α-cristobalite SiO2(101) surface with 4.9 single silanols/nm², etch step (*NH)SiF(CH3)2 + HF(g) → *NH2 + SiF2(CH3)2(g) (HF breaking the last Si-N back bond), 1.63 nm² cell | r²SCAN+rVV10 | zero-point correction to the activation barrier (from the adsorbed state): -0.06 eV | zero-point correction to the transition-state energy (relative to the separated reactants): 0.02 eV | zero-point correction to the adsorption energy before reaction: 0.08 eV | zero-point correction to the reaction energy (from the separated reactants to the separated products): 0.07 eV